Calculated properties

| Formula | Symmetry | Functional | Colour CIELAB (L*) | Colour CIELAB (a*) | Colour CIELAB (b*) | Colour CIELAB (C*) |
|---|---|---|---|---|---|---|
| Ca$_2$Cu$_3$AlSi$_4$ | #115 | r2SCAN meta-GGA | 74 | -1 | 0.00 | 1 |
| Zn$_5$Ga$_2$ | #72 | r2SCAN meta-GGA | 93 | 0.00 | 0.00 | 0.00 |
| In | #139 | r2SCAN meta-GGA | 96 | 1 | -1 | 1 |
| Ti$_2$InN | #166 | r2SCAN meta-GGA | 79 | -4 | 2 | 4 |
| Tm$_2$Ru$_3$Ge$_5$ | #72 | r2SCAN meta-GGA | 72 | -2 | -1 | 2 |
| Ti$_2$Cr$_3$Si | #194 | r2SCAN meta-GGA | 83 | -2 | 4 | 5 |
| Y$_2$Pt$_4$ZnAl$_3$ | #115 | r2SCAN meta-GGA | 81 | -2 | 18 | 18 |
| CsRbAgCl4 | Cmcm | r²SCAN+rVV10 | 27 | 20 | -15 | 25 |
| Y$_2$MgRh$_4$P$_3$ | #115 | r2SCAN meta-GGA | 73 | -2 | 1 | 2 |
| Ta$_4$CoNi | #97 | r2SCAN meta-GGA | 81 | 0.00 | 3 | 3 |
| Fe$_2$Ni$_7$ | #162 | r2SCAN meta-GGA | 85 | 0.00 | 1 | 1 |
| CaIr$_2$B$_2$ | #70 | r2SCAN meta-GGA | 71 | -1 | -2 | 2 |
| Sc$_3$Ru$_3$BP$_2$ | #189 | r2SCAN meta-GGA | 78 | 0.00 | 5 | 5 |
| ZrTiRh2 | Cmcm | r2SCAN meta-GGA | 75 | 5 | -1 | 5 |
| Mg$_6$Ni$_2$Ga | #71 | r2SCAN meta-GGA | 86 | -1 | -1 | 1 |
| CeNi$_2$Si$_2$ | #139 | r2SCAN meta-GGA | 72 | 7 | 11 | 13 |
| Pt$_5$AlSi | #123 | r2SCAN meta-GGA | 81 | 2 | -2 | 3 |
| LaMg3Ru | P21/m | r2SCAN meta-GGA | 80 | 2 | 0.00 | 2 |
| LaCu$_2$Sn | #194 | r2SCAN meta-GGA | 76 | -1 | 1 | 2 |
| NdAu2In4 | Pnma | r2SCAN meta-GGA | 84 | 0.00 | -2 | 2 |
| La$_2$CuZn$_5$ | #63 | r2SCAN meta-GGA | 81 | 0.00 | 2 | 2 |
| TiGeSi | #63 | r2SCAN meta-GGA | 77 | 1 | 0.00 | 1 |
| Sr$_3$ScV$_2$O$_9$ | #164 | r²SCAN+U | 52 | -2 | -10 | 10 |
| Sr$_2$GaTiO$_6$ | #225 | r2SCAN meta-GGA | 33 | -2 | -10 | 11 |